First-principles data

Crystal, Symmetry, System, Method, Remark, Result
gallium mononitride, -, "Ni substituting for Ga (Ni_Ga), charge 0, spin 3/2, about C3v symmetry, nucleus: Ga with 4 N at 1.94 to 1.96 Å, 3.17 Å from the atom with the most spin, mean of 3 alike, the lower in isotropic coupling's size of 2 such", DD-PBE0 on HSE06 geometries, -, ⁶⁹Ga quadrupole coupling constant 2.74 MHz; Voronoi spin population of the atom 0.005 electrons
amorphous Al2O3 with 7.2×10¹⁴ OH/cm², -, "reaction O-H* + Ru(EtCp)2 → O-Ru(EtCp)* + EtCpH (Ru(EtCp)2 = bis(ethylcyclopentadienyl)ruthenium) at a full inhibitor layer of (dimethylamino)trimethylsilane (bound by SiMe3(NMe2) + H* → SiC3H9* + C2H7N; 2.7 per nm²), less one molecule per cell,, 1.11 nm² of surface per supercell", optB88-vdW//r²SCAN+rVV10, not checked against measurements; one patch of a glass that a learned potential made; the slab has a lower form, E(adsorbed products) − E(separated reactants) 0.24 eV; reaction energy from the separated reactants to the separated products 1.59 eV
α-cristobalite SiO2(101) at a coverage of 4.9 NH2 nm⁻², -, "band of the rock of NH2 bonded to Si (mixed with the Si-N stretch of NH2 bonded to Si; motion of the slab's own bonds; 8 modes per cell) at the reacting site before the step N-H* + HfCl4 → N-HfCl3* + HCl, computational cell 1.6 nm² in area", r²SCAN+rVV10, not checked against measurements; one of several forms of this termination, "infrared intensity I_⊥ (per cell, field perpendicular to the surface plane) 26 km/mol"
gaseous IrCp(CO)(SMe2)⁺, -, "doublet, cation of: carbonyl(cyclopentadienyl)(dimethyl sulfide)iridium", ωB97X-D3(BJ), -, Hirshfeld spin population on the carbonyl ligand 0.10; Hirshfeld spin population on the dimethyl sulfide ligand 0.08
glassy Ga2O3, -, "O atom (bonded to 3 Ga; 3.48 Å from the defect) at an O vacancy holding one H (charge +1; as H on metal; the missing O was bonded to 3 Ga; nearest metals Ga at 1.7 Å, Ga at 1.9 Å, Ga at 2.5 Å, Ga at 3.1 Å and Ga at 3.5 Å)", r²SCAN, "not checked against measurements; a learned potential made the glass; without the cell's charged background, about 0.2 eV higher per unit of positive charge; with the core hole its sign may differ", "O 1s BE shift (initial state only) vs. mean O BE of the defect-free film 0.03 eV; initial-state contribution to the O 1s binding energy shift, referenced to the same atom with no defect present 0.01 eV"
InGaZnO4, P2/m, "Li on Zn's site next to Sn on Ga's site, with its cations ordered, in its lowest form at each charge", HSE06, not checked against measurements, "ΔE^f (q = 0, hydrostatic, ΔV/V_0 = -1.5%) 81 meV; ΔE^f (q = 0, hydrostatic, ΔV/V_0 = +1.5%) -86 meV; formation energy at -2% (001) biaxial strain relative to the unstrained crystal, q = 0 102 meV; formation energy at +2% (001) biaxial strain relative to the unstrained crystal, q = 0 -84 meV; ΔE_f (q = 0) at -1% strain under uniaxial stress along [100] 17 meV; ΔE_f (q = 0) at +1% strain under uniaxial stress along [100] -18 meV"
"TiSi2(111) surface reaction SiH4* → SiH3* + H* (C54 structure, Si-terminated slab, 17.6 at./nm² of preadsorbed Ti)", -, slab area 1.36 × 10⁻¹⁴ cm² per cell, r²SCAN+rVV10//rev-vdW-DF2, the same calculation in rev-vdW-DF2 missed its lab check on clean surfaces' barriers; the program warned about an electronic state; the saddle is mainly another motion than the bond's breaking, apparent activation energy relative to the gas-phase reactant -0.46 eV
CH2CHC adsorbed on the Mo/N-terminated (001) surface of β-Mo2N, -, -, r²SCAN+rVV10//rev-vdW-DF2, the same calculation in rev-vdW-DF2 missed its lab check; the program warned about an electronic state, reaction energy of formation from gaseous CH4 and gaseous H2 2.43 eV
amorphous Ta2O5 with 4.7×10¹⁴ OH/cm², -, "reaction RuCpEt(CO)2 → Ru(C5H5)Et(CO)* + CO (RuCpEt(CO)2 = dicarbonyl(cyclopentadienyl)(ethyl)ruthenium), supercell area 1.27 nm², p_gas = 10 Pa", transition-state theory on ωB97M-V//r²SCAN+rVV10, r2SCAN+rVV10 missed its lab check on sticking probabilities; one patch of a glass that a learned potential made; the saddle may be that of another motion; the slab has a lower form; with estimated vibrations, "log10(r_net / s⁻¹) per site at 150 °C, competing reactions neglected -9.3; log10(r_net / s⁻¹) per site at 250 °C, competing reactions neglected -7.9; log10(r_net / s⁻¹) per site at 350 °C, competing reactions neglected -6.9; log10(r_net / s⁻¹) per site at 450 °C, competing reactions neglected -6.2"
polar orthorhombic (Pca21) ZrO2 with Be on 3.12% of the cation sites and compensating vacancies on 1.56% of the O sites, -, "(001) film at -2% biaxial strain, one quasi-random Zr31BeO63 cell, single domain, axis 1 the long one and 3 along the polarization as counted from fluorite", r²SCAN+rVV10, not checked against measurements; functionals disagree widely, piezoelectric coefficient e33 -1.95 C m⁻²
aqueous species Bi(H2O)8³⁺, -, "square antiprismatic, singlet", ωB97M-V/SMD//B3LYP-D4 with no outer waters, -, E_HOMO -11.112 eV; energy of the lowest unoccupied molecular orbital (which may be diffuse) 0.342 eV; solvation energy ΔE_solv in implicit solvent -1848.2 kJ/mol; electric dipole moment μ (centre-of-mass origin) 4.78 D
gaseous Ti(OH)4, -, name: tetrahydroxotitanium, ωB97M-V without VV10//ωB97X-D3(BJ), -, permanent dipole moment 0.01 D
anatase cell of 8 TiO2 units with indium replacing 1 of the titanium atoms and 1 Li in the interstices, -, "lowest-energy arrangement identified, zero stress, space group Cm (No. 8)", r²SCAN+rVV10, not checked against measurements, effective coordination number of In 5.9; greatest distance of any In atom from its ideal site 0.00 angstrom; greatest distance of any O atom from its ideal site 0.22 angstrom; average bond length at the Li sites 1.945 angstrom; minimum Li bond distance d_min 1.916 angstrom; effective coordination number of Li 4.5
Mo at the Σ11 (113)[1-10] symmetric tilt grain boundary in fcc Rh, -, one solute atom per 0.84 nm², r²SCAN, this method missed its lab check, "ΔE_seg for the most stable segregation site, bulk Rh substitutional reference (negative = attractive) -0.01 eV"
gas-phase reaction WF6 + Si(NH2)4 → W(NHSi(NH2)3)F5 + HF, -, second reactant: a molecular model of an amino group; surface modeled: silicon nitride, PBE0-D3(BJ)//ωB97X-D3(BJ), not checked against measurements, enthalpy change from reactants to products at 298 K 27.4 kJ/mol
amorphous oxide with a metal composition of In:Ga:Zn = 2:3:1, -, "O atom (neighbours Zn at 1.87 Å (which has 3 O), In at 2.15 Å (5 O), In at 2.20 Å (6 O); 2.97 Å from the defect) at an O vacancy holding one H (charge 0; as H on metal; the missing O was bonded to 2 Ga and 1 Zn; nearest metals Zn at 2.1 Å, In at 2.1 Å, In at 2.5 Å, Ga at 3.2 Å and Ga at 3.6 Å)", r²SCAN, not checked against measurements; a learned potential made the glass; this form is never the stable one in HSE06, ¹⁷O a_iso -88.0 MHz; oxygen-17 principal hyperfine parameter A of smallest magnitude -70.0 MHz; principal value of A(¹⁷O) with the second-largest magnitude -71.0 MHz; ¹⁷O HFC tensor principal value of greatest magnitude -124 MHz